First-principles data

When AgZn2GaO4 (#39) is calculated with DFT-HSE06, the median energy of optical transitions is 8.359 eV.